Computed values

We ran r2SCAN on TaVC2 in No. 166 and found that its density is 10.52 g/cm³.
We ran r2SCAN on La4Cd2As5 in No. 164 and found that its density is 6.31 g/cm³, its energy relative to competing phases is 15 meV/atom, its E_coh is 4.30 eV/atom and its electronic DOS g(EF) is 0.26 per eV per atom.
When MnWO4 in I41md is calculated with PBE+U, the density is 6.93 g/cm³. As measured, MnWO4 (huebnerite, P2/c) has a density of 7.18 g/cm³.
When Ba2Ca(BO3)2 in C2/m is calculated with r²SCAN+rVV10, the density is 4.81 g/cm³, the energy relative to competing phases is -39 meV/atom and the E_coh is 6.46 eV/atom.
When Na2BaVS4 in No. 114 is calculated with r2SCAN, the density is 3.18 g/cm³, the energy relative to competing phases is 30 meV/atom and the E_coh is 4.12 eV/atom.
We ran PBE on LiFeRh2 in No. 225 and found that its density is 8.71 g/cm³, its energy relative to competing phases is -8 meV/atom, its E_coh is 4.63 eV/atom and its electronic DOS g(EF) is 0.66 per eV per atom.
When ordered SbSe0.5S0.5 in No. 156 is calculated with r²SCAN+rVV10, the density is 5.48 g/cm³ and the energy relative to competing phases is 43 meV/atom.
We ran r²SCAN+U on Fe3O4 in No. 6 and found that its density is 5.01 g/cm³ and its energy relative to competing phases is 56 meV/atom. In experiments on Fe3O4 (cubic, Fd-3m), the density is 5180 kg/m³ (293 K).
When NH5P2 in No. 15 is calculated with r²SCAN+D4, the density is 1.43 g/cm³.
We ran r2SCAN on Li3MgTaO5 in No. 2 and found that its density is 5.48 g/cm³.
When EuHg in No. 221 is calculated with r2SCAN, the density is 10.19 g/cm³, the energy relative to competing phases is -117 meV/atom, the E_coh is 1.95 eV/atom and the electronic DOS g(EF) is 0.69 per eV per atom.
We ran r²SCAN+rVV10 on Li2NiOsO6 in No. 146 and found that its density is 6.40 g/cm³, its energy relative to competing phases is 23 meV/atom and its E_coh is 4.85 eV/atom.
We ran rev-vdW-DF2 on Cs2Se in No. 164 and found that its density is 4.03 g/cm³. In the lab, Cs2Se (phase not stated) shows a density of 4.39 g/cm³ (pycnometric).
When KFeOSe in No. 46 is calculated with r2SCAN, the density is 3.58 g/cm³, the energy relative to competing phases is -2 meV/atom and the E_coh is 4.09 eV/atom.
We ran r2SCAN on Ca2CrRuO6 in P21/c and found that its density is 5.03 g/cm³, its energy relative to competing phases is 57 meV/atom, its E_coh is 5.48 eV/atom and its electronic DOS g(EF) is 0.12 per eV per atom.
We ran r2SCAN on KN3 in P2/m and found that its density is 1.98 g/cm³ and its E_coh is 3.97 eV/atom. In experiments on KN3 (I4/mcm), the density is 2.045 g/cm³.